First-principles data

| Compound | Space group | Case | Functional | Result |
|---|---|---|---|---|
| strontium palladium oxide (SrPdO3) | P63cm, hexagonal | - | HSE06 | calculated band gap 3.19 eV |
| ScSb5O14 | P21, monoclinic | - | HSE06 | calculated band gap 2.70 eV |
| Bi2Sb2TeSe5 | P2/m | - | HSE06 with spin-orbit coupling | excess of the least direct gap over the band gap by HSE06 with spin-orbit coupling 0.00 eV; narrowing of HSE06's band gap by spin-orbit coupling 0.58 eV |
| intermetallic Ti3Pd5In | P4/mmm, tetragonal | - | r²SCAN | bulk modulus 155 GPa |
| rubidium tin oxide (Rb2SnO2) | P212121, orthorhombic | - | r²SCAN | shear modulus 14 GPa; Young's modulus 35 GPa |
| NaBaZrSbO6 | P42/mmc | - | r²SCAN | energy of the cheapest swap of two unlike atoms -0.10 eV |
| AlSiCN | P3m1 | - | r2SCAN+rVV10 | density 3.25 g/cm³; energy above competing phases 34 meV/atom; cohesive energy 6.23 eV/atom |
| ZnAlSbTe | Pmn21, orthorhombic | - | r2SCAN+rVV10 | formation energy -0.38 eV/atom |
| RbTa8B2Te8 | Cm, monoclinic | - | r²SCAN | mean surface energy of the equilibrium shape 0.12 J/m²; share of the equilibrium shape on its main form of face 37 %; flatness of the equilibrium shape 1.51; elongation of the equilibrium shape 7.17; formation energy of a 5 nm particle -0.570 eV per atom |
| Cd2RuCl6 | C2/m | (20-1) surface | r2SCAN+rVV10 | surface energy 0.27 J/m2 |
| Cu2S | Cmcm | (011) surface | r²SCAN | surface energy 0.36 J/m2 |
| intermetallic TiCoGa4Al | P4/mmm, tetragonal | - | r²SCAN | density 6.56 g/cm³; energy above competing phases 45 meV/atom; cohesive energy 3.82 eV/atom; states at Fermi level 0.35 per eV per atom |
| mercury zinc sulfide (HgZn3S4) | P-43m, cubic | - | r2SCAN+rVV10 | formation energy -0.76 eV/atom |
| Na2La2V2SiO10 | I4/mmm | - | r²SCAN | net magnetic moment 0.00 μB/atom |
| thallium nickel sulfide (TlNi2S2) | I4/mmm, tetragonal | (001) surface plane, slab: large | the study of adsorption in BEEF-vdW (on RPBE's structures) | spread of the adsorption energy of CO over BEEF-vdW's ensemble 0.25 eV |
| copper titanium selenide (CuTiSe2) | Pm, monoclinic | - | optB86b-vdW | calculated band gap 0.00 eV |